{"formula": "Y8C3N", "sg": "R-3m", "xc": "HSE12s", "D(E) averaged from about 0.4 eV below to about 0.4 eV above EF [states/eV per atom]": 0.541}
{"formula": "Sc3Pd2Ni(10-10) surface", "sg": "No. 164", "case": "11.8-Å-thick slab", "xc": "hybrid DFT (HSE06)", "vacuum work function [eV]": 3.25}
{"formula": "BiSb5Se6Te3", "sg": "No. 8", "case": "2D sheet, number of layers: 2", "xc": "rVV10", "cleavage energy [J/m^2]": 0.43}
{"formula": "Zr2AuAg", "sg": "No. 123", "xc": "MS1", "D(E) averaged from about 0.4 eV below to about 0.4 eV above EF [states/eV per atom]": 1.016}
{"formula": "Sr2Pt3Sn", "sg": "No. 166", "case": "neutral Pt_i, 24-atom cell, chemical potentials of the pure elements", "xc": "MS0", "remark": "doubtful: it includes the strain energy of another functional's geometry", "E_form [eV]": 3.28}
{"formula": "MgHN", "sg": "Ama2", "case": "(110) surface, 5.3 Å film", "xc": "mBEEF", "electron affinity χ [eV]": 2.56}
{"formula": "NbCo4Cu", "sg": "F-43m", "xc": "MS1", "remark": "doubtful: the cells may be in different spin or electronic states, so their differences needn't come from the stated change", "D(E) averaged from about 0.4 eV below to about 0.4 eV above EF [states/eV per atom]": 0.708, "DOS spin polarization near EF [%]": -13.93, "highest spin moment of any atom [Bohr magnetons]": 0.898}
{"formula": "Pt2Ni", "sg": "I4/mmm", "case": "(100) surface, 6.8 Å film", "xc": "DFT (r2SCAN)", "vacuum work function [eV]": 4.72}